r2SCAN+rVV10 predicts that Ti3PtP2 (space group P-4m2) has a crystal density of 7.57 g/cm^3, an energy relative to competing phases of 173 meV/atom, a cohesive energy (E_coh) of 5.72 eV/atom and a density of states at the Fermi level of 0.65 per eV per atom. r2SCAN+rVV10 gives Al₂TeSe (space group P6₃mc, No. 186) a volume of 28.1 Å³ per atom. HSE predicts that Ba₄MgZnIr₂O₁₂ (space group P2₁/m, No. 11) has a computed electronic band gap of 2.02 eV. r²SCAN gives SrMgGe₂ (space group Pnma, No. 62) a volume of 24.0 Å³ per atom. r²SCAN predicts that Y₃InN₄ (space group P3m1, No. 156) has a volume of 14.9 Å³ per atom. r²SCAN gives MnGe₂ (space group I4/mcm, No. 140) a formation energy from the elements of 0.07 eV/atom. r2SCAN+rVV10 predicts that NiSnTe₃ (space group C2/m, No. 12) has a volume of 26.8 Å³ per atom. r²SCAN gives palladium ditelluride (PdTe₂) (space group P6₃mc, No. 186) a shear elastic modulus of 12 GPa and an E-modulus of 33 GPa. HSE gives K₅Ag₆TbCu₂F₃₂ (space group C2, No. 5) (remark: 4f levels left out) a computed minimum vertical gap between the valence and conduction bands of 3.71 eV. PBEsol+DMFT at 600 K with a fixed double counting predicts that Ta2Co3Ge (space group P63/mmc) (double counting: fixed, bands: pbesol, kelvin: 600) has a share of the density of states projected onto magnetic ions at the poorer gap edge in dynamical mean-field theory (0 if there is no gap or a wide band sets it) of 0.00 %. r2SCAN+U predicts that Na₃Co(CO₃)₂Cl (space group Fd3̄, No. 203) has a computed electronic band gap of 3.33 eV. r2SCAN+rVV10 predicts that Cu₂ZnSnO₄ (space group I4̄2m, No. 121) has a crystal density of 6.69 g/cm^3, an energy relative to competing phases of 345 meV/atom, a cohesive energy (E_coh) of 4.11 eV/atom and a density of states at the Fermi level of 0.24 per eV per atom. r2SCAN+U predicts that SrTiAsF (space group P4/nmm) (remark: the magnetic order is undecided) has a maximum local moment m_max of 1.44 Bohr magnetons, a saturation magnetic polarisation Js of 0.29 T, a modulus of the electron spin polarization P(EF) of 97 % and a ferromagnetic stabilization energy relative to the lowest competing magnetic order of 0.1 meV per magnetic atom. r²SCAN gives MgFe9Ga2 (space group P-3m1) a crystal density of 7.45 g/cm^3, an energy relative to competing phases of 82 meV/atom, a cohesive energy (E_coh) of 4.12 eV/atom and a density of states at the Fermi level of 0.45 per eV per atom. r2SCAN+rVV10 predicts that Ga₂AlSbTe₆ (space group P1, No. 1) has a magnetization M of 0.00 μB/atom. r²SCAN predicts that Ba₂AgAu₆ (space group P2/m, No. 10) has a volume of 25.0 Å³ per atom. r²SCAN predicts that Mn4IrGa (space group Amm2) has a shear elastic modulus of 59 GPa and an E-modulus of 151 GPa. r2SCAN+rVV10 predicts that WOSe (space group P3m1, No. 156) has a formation energy from the elements of -1.14 eV/atom. r²SCAN gives the (113) Ti₂CrGa₅ surface (space group P4/mmm, No. 123) an electron work function of 4.34 eV. r²SCAN gives Zr₃Be₃Si₂B (space group P6̄2m, No. 189) a formation energy from the elements of -0.74 eV/atom. r2SCAN+U predicts that Ni₂MoO₄ (space group Fd3̄m, No. 227) has a computed minimum vertical gap between the valence and conduction bands of 2.01 eV. PBEsol+DMFT at 600 K gives KBaRuH₆ (space group I4̄m2, No. 119) (double counting: following, bands: pbesol, kelvin: 600) a DMFT fractional weight of one magnetic ion species in the states at the poorer gap edge of 81 %. HSE predicts that BaCa₂LaMnFeNb₂O₁₂ (space group Cc, No. 9) has a computed minimum vertical gap between the valence and conduction bands of 2.21 eV. r2SCAN+U predicts that SrAcFeTaO₆ (space group P2₁, No. 4) has an energy relative to competing phases of -13 meV/atom.